{"formula": "reaction HCOOH* → HCO* + OH* on Ir(111) precovered with 1.9 (MeCp) per nm²", "case": "A = 1.61 nm²", "xc": "rev-vdW-DF2", "remark": "this method missed its lab check on clean surfaces' barriers; any barrier to entering the layer is left out", "energy of the transition state relative to the gas-phase reactant [eV]": -0.30}
{"formula": "the reaction WO2Cl2* → WO2Cl* + Cl* on Si-terminated tetragonal WSi2(112) precovered with 4.0 N(CH3)2 per nm²", "case": "1.24 nm² cell", "xc": "harmonic transition-state theory on RPBE//rev-vdW-DF2", "remark": "the surface itself rearranges; the layer rearranges into a higher form than its reference, and a lower one may exist; the saddle has no imaginary mode on a rigid slab; may be too fast, as any rise to the separated fragments isn't counted; the reactant is unbound in this method, so this means little", "log10 of the forward rate constant in s⁻¹ (200 °C)": 6.0, "log10 of the forward rate constant in s⁻¹ (300 °C)": 7.1, "log10 of the forward rate constant in s⁻¹ (400 °C)": 7.9}
{"formula": "layered hexagonal phase of Al0.67Sc0.33N containing zinc at 8.33% and titanium at 8.33% of the cation sites, constrained to stay flat", "case": "σ = 0, single SQS configuration, Al24Sc16Ti4Zn4N48", "xc": "DFT-LDA", "remark": "not checked against measurements", "lattice constant a [Å]": 3.428, "lattice constant c [Å]": 4.275}
{"formula": "bare Cu(111) surface", "case": "surface Cu atom (bonded to 9 Cu, and to Br of the adsorbate; level with the adsorbate-free surface's top heavy atom; one of 9 alike) beside reacted SbBr3 (split into Sb (on Cu) and 3 × Br (on Cu)), coverage 1.14 × 10¹⁴ cm⁻²", "xc": "RPBE ΔSCF on r2SCAN+rVV10 geometries", "remark": "its lab check passed, but had no case like this; other products may be lower", "core-level Cu 2p3/2 binding energy (from the Fermi level, calibrated to one measured line) [eV]": 932.63, "core-level Cu 2p3/2 binding-energy shift (relative to the substrate's own line) [eV]": -0.18}
{"formula": "hydroxylated α-cristobalite SiO2(101) (single silanols, 4.9 OH/nm²)", "case": "C atom (in C9H24N3O3Zr; bonded to 2 H, N and C; one of 2 alike) of the adsorbed product of the step O-Zr(NEtMe)3* + O3 → O-Zr(NEtMe)2(NMeCHMe-OOOH)* (earlier: Zr(NEtMe)4 binds at O-H and loses NEtMe as HNEtMe), coverage 0.61 × 10¹⁴ cm⁻²", "xc": "HSE06 ΔSCF on r2SCAN+rVV10 geometries", "remark": "its lab check passed, but had no case like this; the product may have lower forms", "core-level C 1s binding energy (from the vacuum level of the adsorbate-free surface, calibrated to one measured line) [eV]": 290.74}
{"formula": "Ru at the coincidence boundary between Mo (110) and Ti (0001)", "case": "area per solute 1.05 nm², surface cell ratio 15:14, relative rotation 0.4°, residual Ti strain 1.4% / -0.6%", "xc": "RPBE", "remark": "not checked against measurements; an idealized interface, with no sites tried inside the Ti; the partner has distorted; may depend strongly on the coverage", "segregation energy from a substitutional site in bulk Mo (negative if bound) (most stable site) [eV]": -2.18}
{"formula": "bare AlN(10-10)", "case": "F atom (in C5H2F5O2; bonded to C, and to Al of the surface) of reacted hexafluoroacetylacetone (enol) (split into C5H2F5O2 (on Al and N) and F (on Al)), coverage 1.08 per nm²", "xc": "PBEsol ΔSCF on r2SCAN+rVV10 geometries", "remark": "not checked against measurements; other products may be lower", "core-level F 1s binding-energy shift (relative to F bonded to C in gaseous Hhfac, a mean over 3 such atoms) [eV]": -1.47}
{"formula": "RhAl (rhodium aluminide)", "sg": "Pm-3m", "case": "Na solute, chemical-potential range limited by precipitation of the pure elements or by vacancies forming spontaneously, without other compounds as competing phases", "xc": "r2SCAN meta-GGA", "remark": "this method missed its lab check; this route is in doubt", "equilibrium activation energy of diffusion by Rh vacancies, from its most stable site (Rh-rich) [eV]": 8.68, "equilibrium activation energy of diffusion by Al vacancies, from its most stable site (Rh-rich) [eV]": 2.34, "equilibrium activation energy of diffusion by Rh vacancies, from its most stable site (Al-rich) [eV]": 3.43, "equilibrium activation energy of diffusion by Al vacancies, from its most stable site (Al-rich) [eV]": 4.22}